Computed values

a tetragonal BaTiO3(001) film (space group P4mm) between two short-circuited SrO-terminated SrRuO3(001) electrodes (17 cation planes thick, ending in TiO2, cubic perovskite SrRuO3 strained to fit the film, abrupt single-domain model, with Hf in place of all the outermost cations at its top interface, at the bottom electrode) was studied in LDA on r2SCAN+rVV10 geometries (remark: the same calculation in r2SCAN+rVV10 missed its lab check; a band edge may be pinned at the Fermi level; includes any change in the interface's bonding), where its ferroelectric modulation of the electron barrier height (polarisation away from minus towards the electrode) equals 0.70 eV. Within PBEsol with a finer k-mesh on r2SCAN+rVV10 geometries, a short-circuited ZrB2(0001)/Al0.67Sc0.33N(0001)/ZrB2(0001) capacitor with a wurtzite film and Zr-terminated electrodes (abrupt-interface single-domain slab with 8 cation planes, minority cations forming ordered zigzag chains, film lattice imposed in plane on AlB2-type ZrB2) (remark: the same calculation in r2SCAN+rVV10 missed its lab check; carriers spilled into the film in r2SCAN+rVV10, so barriers and fields reflect a pinned band edge, not the interface; includes any change in the interface's bonding) is found to have a ferroelectric modulation of the electron barrier height (polarisation away from minus towards the electrode) of -1.30 eV. a short-circuited capacitor of tetragonal P4mm PbTiO3(001) with Ir-terminated IrAl(001) electrodes (thickness 17 cation planes, terminated by PbO, IrAl in the CsCl structure strained to match the ferroelectric, abrupt junctions, single-domain state) was studied in spin-polarized r2SCAN+rVV10 on geometries relaxed without spin (remark: the same calculation in r2SCAN+rVV10 missed its lab check; the electrode is strained by up to 8.3%; sensitive to the k-mesh; includes any change in the interface's bonding), where its ferroelectric modulation of the electron barrier height (polarisation away from minus towards the electrode) equals -0.01 eV. a short-circuited TiB2(0001)/AlN(0001)/TiB2(0001) capacitor with a wurtzite film and Ti-terminated electrodes (8-cation-layer film, TiB2 electrodes (AlB2 structure) strained to the film's lattice, monodomain, sharp interfaces) was studied in PBEsol on r2SCAN+rVV10 geometries (remark: the same calculation in r2SCAN+rVV10 missed its lab check; includes any change in the interface's bonding), where its ferroelectric modulation of the electron barrier height (polarisation away from minus towards the electrode) equals -1.87 eV.